We ran DFT (r2SCAN) on TiTa2Pt (space group Ama2) and found that its imaginary part of the interband dielectric function at 0.5 eV is 84, its imaginary part of the interband dielectric function at 0.75 eV is 58, its imaginary part of the interband dielectric function at 1 eV is 45, its imaginary part of the interband dielectric function at 1.25 eV is 48, its imaginary part of the interband dielectric function at 1.5 eV is 48 and its imaginary part of the interband dielectric function at 2 eV is 37.
We ran DFT (r2SCAN) on 99Ru Mössbauer spectroscopy of PrRu3B2 (space group P6/mmm) and found that its ruthenium isomer shift referenced to metallic ruthenium is -0.20 mm/s, its Ru Mössbauer quadrupole coupling constant e²qQ is 0.50 mm/s, its V_zz at the Ru nucleus is 6.41 ×10²¹ V/m² and its EFG asymmetry parameter η at the Ru site is 0.99.
When Sc2CS (space group R-3m) is calculated with DFT (r2SCAN), the imaginary part of the interband dielectric function at 0.5 eV is 0.09, the imaginary part of the interband dielectric function at 0.75 eV is 2.7, the imaginary part of the interband dielectric function at 1 eV is 6.0, the imaginary part of the interband dielectric function at 1.25 eV is 7.2, the imaginary part of the interband dielectric function at 1.5 eV is 7.3 and the imaginary part of the interband dielectric function at 2 eV is 9.9.
When KVOF4 (space group P2_1/c) is calculated with DFT (r2SCAN), the E_hull is 0.0 meV atom⁻¹, the cohesive energy per atom is 4.75 eV per atom and the ρ is 3.00 g/cm^3.
When La2CoInGa (space group P4/mmm) is calculated with DFT (r2SCAN), the partial DOS of Ga 4p states at E_F per eV and Ga atom is 0.29.
We ran DFT (r2SCAN) on Hf3Zr3NiSn2 (space group P-62m) and found that its partial DOS of Hf 5d states at E_F per eV and Hf atom is 0.76, its partial DOS of Zr 4d states at E_F per eV and Zr atom is 1.03, its partial DOS of Ni 3d states at E_F per eV and Ni atom is 0.40, its partial DOS of Sn 5s states at E_F per eV and Sn atom is 0.009 and its partial DOS of Sn 5p states at E_F per eV and Sn atom is 0.20.
We ran DFT (r2SCAN) on β-Mg2V2O7 and found that its modulus of hydrostatic compression is 84.1 GPa.
We ran hybrid DFT (HSE06) on FrLiCm2O4 (space group Cmcm) and found that its calculated min. direct gap is 4.02 eV and its calculated fundamental gap including spin–orbit effects is 3.58 eV.